Simulation summary

When a Fe atom occupying a Pd lattice site in ScPtPdNi (Pmmm, orthorhombic) (1 in 8) is calculated with r2SCAN meta-GGA, the a is 3.815 Å, the b lattice parameter is 3.939 Å, the c lattice constant is 3.901 Å, the average distance from the dopant site to its 12 nearest neighbors is 2.720 Å and the change in cell volume per atom is -0.288 %.
We ran r2SCAN meta-GGA on Sb substituting for Cu in chalcopyrite CuGaTe2 (I-42d) (1 in 8) and found that its a is 6.117 Å, its c lattice constant is 12.26 Å, its average distance from the dopant site to its 4 nearest neighbors is 3.011 Å and its change in cell volume per atom is 4.935 %.
We ran r2SCAN meta-GGA on an O atom occupying a N lattice site (site 3 of 7) in Sc4In3N7 (Imm2, orthorhombic) (1 in 14) and found that its a is 3.235 Å, its b lattice parameter is 4.569 Å, its c lattice constant is 22.59 Å, its average distance from the dopant site to its 6 nearest neighbors is 2.326 Å and its change in cell volume per atom is -0.061 %.
We ran r2SCAN meta-GGA on MnFeGe (Pmmn, orthorhombic) and found that its a is 3.139 Å, its b lattice parameter is 3.883 Å and its c lattice constant is 6.583 Å.
When an In atom occupying a Zn lattice site (site 1 of 3) in Mg3CdZn4O8 (C2, monoclinic) (1 in 8) is calculated with r2SCAN meta-GGA, the a is 7.831 Å, the b lattice parameter is 8.062 Å, the c lattice constant is 6.670 Å, the average distance from the dopant site to its 4 nearest neighbors is 2.094 Å and the change in cell volume per atom is 2.607 %.
We ran r2SCAN+rVV10 on a Sc atom occupying a Se lattice site in β-indium monoselenide (1 in 16) and found that its a is 4.009 Å, its c lattice constant is 16.59 Å, its average distance from the dopant site to its 3 nearest neighbors is 2.839 Å and its change in cell volume per atom is -2.835 %.
We ran r2SCAN meta-GGA on a Hg atom occupying an Al lattice site in Nb3Mo3PtAl (R3, rhombohedral) (1 in 4) and found that its a is 7.205 Å, its c lattice constant is 8.769 Å, its average distance from the dopant site to its 12 nearest neighbors is 2.918 Å and its change in cell volume per atom is 0.845 %.
When Ba3MgY3Se8 (R-3m) is calculated with r2SCAN meta-GGA, the a is 8.383 Å and the c lattice constant is 22.39 Å.